Calculated properties

Calculations on rock salt titanium(IV) carbide ([110] axis strained uniaxially by +0.5%) with r²SCAN (remark: without LO-TO splitting) yield a highest-frequency Γ mode without LO–TO splitting of 514 cm^-1.
With GGA-PBEsol, we obtain for hexagonal CuLa₂Si₃ (No. 187) an electronic density of states near the Fermi level (within about 0.2 eV) of 0.603 states/eV per atom, a Drude plasma energy ħω_p averaged over directions of 3.647 eV, an intraband plasma energy for polarisation parallel to the basal plane of 4.330 eV, an intraband plasma frequency ω_p (E ∥ c) of 1.549 eV, an orientationally averaged ρλ figure of merit of 17.91 10⁻¹⁶ Ω m² and a ρλ figure of merit for basal-plane transport of 12.96 10⁻¹⁶ Ω m².
With PET-OMAD-S (machine-learned potential), we obtain for orthorhombic Ir₅W (No. 65) a lowest q = 0 optical phonon frequency ν_opt (minus sign if imaginary) of 109.2 cm^-1.
Calculations on orthorhombic Ni₂LaPO (No. 63) with PBEsol+DMFT yield a theoretical band gap E_g of 0.00 eV.
Calculations on TaPd2Pt (P4/mmm) (on the lattice of VPd2Pt) with HSE yield a lowest q = 0 optical phonon frequency ν_opt (minus sign if imaginary) of 116.8 cm^-1.
With GGA-PBEsol, we obtain for rhombohedral Ga₂Mg₆CaSr₃ (No. 160) a formation energy per atom of -0.19 eV atom⁻¹.
Calculations on Nb5TaIr2 (P-4m2) with r²SCAN yield an ab-plane electron-phonon resistivity at 300 K of 26.91 μΩ-cm, a 300 K lattice-scattering resistivity along c of 27.54 μΩ-cm, an electron-phonon coupling constant λ of 0.409 and a conduction-electron mean free path at 300 K of 6.258 nm.
Calculations on YScSb2 (R-3m) with PET-OMAD-S (machine-learned potential) (remark: without LO-TO splitting) yield a highest-frequency Γ mode without LO–TO splitting of 222 cm^-1.